Simulation summary

When Ca2CdPAs (Cmc21) is calculated with PBEsol, the direction-averaged hole mass m_h (harmonic mean) is 0.329 mₑ, the Hill shear modulus is 31.59 GPa, the modulus of elasticity (Hill average) is 78.59 GPa, the Γ-point frequency of the computational cell's topmost phonon branch is 286.5 cm-1, the ν (Hill average) is 0.244 and the aggregate compressional wave velocity V_P is 4.746 km s⁻¹.
When Cd4TeS2Se (Cm, monoclinic) is calculated with PBEsol, the direction-averaged hole mass m_h (harmonic mean) is 0.192 mₑ, the Γ-point frequency of the computational cell's topmost phonon branch is 265.1 cm-1 and the E_mix (ref. Cd4S3Se and Cd4Te3Se, both Cm) is 20.66 meV/atom.
We ran HLE16 on strontium magnesium pyrophosphate (C2, monoclinic) (remark: doubtful) and found that its direction-averaged hole mass m_h (harmonic mean) is 4.645 mₑ.
We ran PBEsol on Rb2TiBr4Cl2 (I4/mmm) (remark: doubtful) and found that its direction-averaged hole mass m_h (harmonic mean) is 0.998 mₑ.
We ran LDA on a sheet of TeSe2 (C2/m) (3 layers) (remark: doubtful) and found that its direction-averaged hole mass m_h (harmonic mean) is 0.340 mₑ.
We ran r2SCAN on CsRbSb2S4 (C2, monoclinic) and found that its direction-averaged hole mass m_h (harmonic mean) is 1.864 mₑ.
When CuCdGaS3 (Cm, monoclinic) is calculated with r2SCAN+SOC (remark: doubtful), the direction-averaged hole mass m_h (harmonic mean) is 0.415 mₑ.
We ran r2SCAN+SOC on CsRbPdS2 (Imm2, orthorhombic) and found that its direction-averaged hole mass m_h (harmonic mean) is 1.310 mₑ.
When IrPS3Se (C2/m, monoclinic) is calculated with r2SCAN+D3(BJ), the direction-averaged hole mass m_h (harmonic mean) is 1.010 mₑ.
When KInIBr2 (P1, triclinic) is calculated with r2SCAN, the direction-averaged hole mass m_h (harmonic mean) is 0.690 mₑ and the E_mix (ref. KInI3 and KInBr3, both R3) is 3.579 meV/atom.
We ran PBEsol on GaIn4BP6 (Cm, monoclinic) (remark: doubtful: the gap is so narrow that the bands may be inverted) and found that its direction-averaged hole mass m_h (harmonic mean) is 0.177 mₑ.
When a sheet of As2Se3 (P-3m1) (1 layer) is calculated with r2SCAN+D3(BJ), the direction-averaged hole mass m_h (harmonic mean) is 0.490 mₑ.
When Ca4H6BrCl (C2/m, monoclinic) is calculated with GLLB-SC, the direction-averaged hole mass m_h (harmonic mean) is 0.384 mₑ.
When SrAu2SiSe4 (I222) is calculated with PBEsol+D3, the direction-averaged hole mass m_h (harmonic mean) is 0.491 mₑ.
When CaSnP2O8 (C2/m, monoclinic) is calculated with PBEsol, the direction-averaged hole mass m_h (harmonic mean) is 1.968 mₑ and the median optical transition energy is 10.80 eV.
We ran SOGGA on FrAgSnCl6 (P312, trigonal) (remark: doubtful) and found that its direction-averaged hole mass m_h (harmonic mean) is 6.197 mₑ.